Calculated properties

1. cubic BAs (F-43m), Be on B's site next to a vacancy of As, charge 0: r²SCAN (remark: such values missed their lab check; one k-point can split like atoms by about 0.3 eV) initial-state As 3d BE shift vs. the perfect crystal (avg. of 3 atoms, 2.7 Å from defect center) -0.64 eV, initial-state As 3d BE shift vs. the perfect crystal (avg. of 6 atoms, 3.5 Å from defect center) 0.04 eV, initial-state As 3d BE shift vs. the perfect crystal (avg. of 3 atoms, 4.1 Å from defect center) 0.09 eV
2. zinc-blende gallium(III) arsenide (#216), Si–Zn defect pair (Si_As–Zn_Ga), defect charge of 0: r²SCAN (remark: such values missed their lab check; one k-point can split like atoms by about 0.3 eV) initial-state As 3d BE shift vs. the perfect crystal (avg. of 2 atoms, 3.0 Å from defect center) -0.19 eV, initial-state ΔBE(As 3d) vs. defect-free crystal (single atom at r = 3.1 Å from defect center) -0.26 eV, initial-state As 3d BE shift vs. the perfect crystal (avg. of 2 atoms, 5.0 Å from defect center) 0.04 eV, initial-state ΔBE(As 3d) vs. defect-free crystal (single atom at r = 5.1 Å from defect center) -0.01 eV
3. cubic aluminum arsenide, O–H defect pair (O_As–H_i), defect charge of +2: r²SCAN (remark: such values missed their lab check; one k-point can split like atoms by about 0.3 eV) initial-state As 3d BE shift vs. the perfect crystal (avg. of 2 atoms, 3.2 Å from defect center) 0.52 eV, initial-state ΔBE(As 3d) vs. defect-free crystal (single atom at r = 3.4 Å from defect center) 0.91 eV, initial-state As 3d BE shift vs. the perfect crystal (avg. of 2 atoms, 3.9 Å from defect center) 0.66 eV, initial-state As 3d BE shift vs. the perfect crystal (avg. of 2 atoms, 4.0 Å from defect center) 0.56 eV, initial-state As 3d BE shift vs. the perfect crystal (avg. of 2 atoms, 4.4 Å from defect center) 0.80 eV, initial-state ΔBE(As 3d) vs. defect-free crystal (single atom at r = 5.0 Å from defect center) 0.78 eV